{"formula": "InScN2", "sg": "I-42d", "xc": "PET-OMAD-S (machine-learned potential)", "θD from the mean sound velocity [K]": 388.7}
{"formula": "GaIn2P2As", "sg": "Imm2", "case": "under biaxial strain of +0.75% in the (001) plane", "xc": "PBE", "unit-cell edge length a [angstrom]": 4.179, "lattice constant b [angstrom]": 4.196, "cell length c [angstrom]": 17.58, "ρ_calc [g/cm^3]": 4.699, "⟨dNN⟩ [angstrom]": 2.524, "minimum first-shell distance around In [angstrom]": 2.574}
{"formula": "BaSrCaMgSi2O8", "sg": "P3m1", "case": "-1.5% uniaxial strain along [0001]", "xc": "rigid-ion Morse (force field)", "mean atomic volume [Å^3/atom]": 13}
{"formula": "Ge2S3Se", "sg": "P3m1", "xc": "PBE+D3(BJ)", "ρ_calc [g/cm^3]": 4.438, "⟨dNN⟩ [angstrom]": 2.446, "unit-cell edge length a [angstrom]": 3.455, "cell length c [angstrom]": 11.59, "⟨dNN⟩ (Ge site, 6-fold coordination) [angstrom]": 2.455}
{"formula": "AlGaInAs3", "sg": "P63mc", "xc": "r2SCAN", "transverse acoustic velocity vT in polycrystalline form [km s⁻¹]": 2.781, "θD from the mean sound velocity [K]": 316.3}
{"formula": "SnPbCsBr5", "sg": "Fmmm", "xc": "LDA", "CBM effective mass [m_0]": 0.42}
{"formula": "BiCs2SbO4", "sg": "C2", "case": "C2 configuration, 33% heteroatomic pairs", "xc": "PBE+D3", "relative energy taking the C2 atomic ordering with 100% unlike-species pairs as zero [meV atom⁻¹]": 0.524}
{"formula": "W4Mo", "sg": "C2/m", "case": "+0.8% biaxial strain in the (100) plane", "xc": "PBE", "calculated electronic band gap [eV]": 0.0}
{"formula": "Al2YLaO6", "sg": "R32", "case": "under biaxial strain of +2% in the (0001) plane", "xc": "HSE06@PBE", "calculated electronic band gap [eV]": 6.7}
{"formula": "NiCu3", "sg": "Pm-3m", "xc": "PET-OMat-S (machine-learned potential)", "modulus of rigidity (Hill average) [GPa]": 58.62, "Young's modulus (Voigt–Reuss–Hill average) [GPa]": 156.4, "second-order elastic constant C11 [GPa]": 196.6, "second-order elastic constant C12 [GPa]": 137.6, "second-order elastic constant C44 [GPa]": 92.56, "ν_VRH": 0.334}
{"formula": "WZ InP", "case": "[0001] axis strained by +4.5%, remaining dimensions unchanged", "xc": "PBEsol", "E_strain [meV atom⁻¹]": 18.81, "uniaxial stress (+ tensile, − compressive) [GPa]": 5.422}
{"formula": "TiCa3CAs2", "sg": "P-6m2", "xc": "SevenNet-l3i5 (machine-learned potential)", "remark": "doubtful: it relaxed to a cell whose proportions differ from the given one's by over 8%", "mean atomic volume [Å^3/atom]": 23}
{"formula": "O3-NaCoO2", "sg": "R-3m", "case": "-3% uniaxial strain along [0001]", "xc": "PBEsol", "remark": "doubtful", "static dielectric constant ε0": 11}
{"formula": "Ti2CaBaO6", "sg": "Amm2", "xc": "rigid-ion Morse (force field)", "remark": "doubtful: it relaxed to a cell whose proportions differ from the given one's by over 8%", "mean atomic volume [Å^3/atom]": 12}
{"formula": "NbTaN2", "sg": "P4/mmm", "xc": "PBE", "mean atomic volume [Å^3/atom]": 11}
{"formula": "Co2Zr", "sg": "Fd-3m", "xc": "PET-OMat-S (machine-learned potential)", "remark": "without LO-TO splitting", "highest-frequency Γ mode without LO–TO splitting [cm-1]": 299}